Within rev-vdW-DF2 with HSE06 band edges, Ga on Al's site in InAl7N8 (Cm) (an ordered alloy, on the 2a site with 4 N neighbours at a mean 1.91 Å, with the pure elements as reservoirs) (remark: not checked against measurements) is found to have a defect formation energy at mid-gap of 1.92 eV and a stable charge state q at midgap EF of 0.00 e.